When interstitial Sn in NbN [P-6m2] is calculated with PBEsol on r²SCAN geometries (remark: not checked against measurements; it pushes an atom of N off its site), the solution energy of Sn relative to bulk Sn is 13.81 eV. We ran DFT (r2SCAN) on an interstitial Pt impurity in hydrogenated silicon carbonitride dielectric (amorphous SiCN:H, [H] = 39 at.%) (in the 0 charge state, mean over the most stable site of each cell) (remark: not checked against measurements; the glass is a bond-switching model) and found that its solution energy referenced to bulk Pt is 0.61 eV and its solution energy relative to a free platinum atom is -5.06 eV. When an additional thallium atom in the amorphous Al2O3 matrix (in the 0 charge state, mean over the most stable site of each cell) is calculated with r²SCAN+rVV10 on r²SCAN geometries (remark: not checked against measurements; a learned potential made the glass; charge or spin leaves the guest in some cells), the solution energy referenced to bulk Tl is 2.37 eV and the solution energy relative to a free thallium atom is 0.02 eV. We ran PBEsol on rescaled r²SCAN geometries on interstitial F in VC (vanadium carbide) [Fm-3m, no. 225] (ground-state site, kick-out geometry with F on the C site, F neighbors: 6 V and 4 C, matrix C shifted off-lattice, F source gas: F2) (remark: not checked against measurements; run without spin, though r2SCAN would give the crystal moments) and found that its heat of solution without zero-point correction is 0.19 eV and its solution energy including r2SCAN zero-point energy is 0.21 eV. When an interstitial Ge atom in hydrogenated amorphous carbon (a-C:H) containing 36 at.% H (q = +1, EF = Eg/2 above the VBM, average of the lowest-energy sites of all cells) is calculated with DD-PBE0 on r²SCAN geometries (remark: not checked against measurements; the glass is a bond-switching model; charge or spin leaves the guest in some cells; the glass settled further in some cells), the solution energy relative to a free germanium atom is 0.00 eV. We ran r²SCAN+rVV10 on one triplet O2 molecule in a-ZrSiO4 (most favorable site in one cell, center to nearest glass atom 2.66 Å before insertion, shortest contact after insertion 2.78 Å for O–O) (remark: not checked against measurements; a learned potential made the glass; bonds of the glass change; the search can miss sites where the gas takes an electron or reacts) and found that its energy of solution from the gas phase (negative if energetically favourable) is -0.21 eV and its zero-point energy correction to the solution energy is 0.03 eV. When He bound to the Co vacancy in CoSi2 (cobalt silicide) [Fm-3m, no. 225] (He surrounded by 8 Si and 5 Co, including the cost of creating the vacancy, relative to gas-phase He and pure elemental Co) is calculated with PBEsol on rescaled r²SCAN geometries (remark: not checked against measurements; a site further from the vacancy may bind it more), the heat of solution without zero-point correction is 4.14 eV and the solution energy including r2SCAN zero-point energy is 4.27 eV. When Br bound to the N vacancy in MoN (molybdenum nitride) [Pnma, no. 62] (Br adjacent to 6 Mo and 8 N, including the cost of creating the vacancy, HBr as Br source with H2 as by-product, elemental reservoir for the removed N) is calculated with DFT (r2SCAN) (remark: not checked against measurements; the defect's cell may have distorted, which slightly raises its energy), the heat of solution without zero-point correction is 6.55 eV and the solution energy E_sol including zero-point energy is 6.57 eV.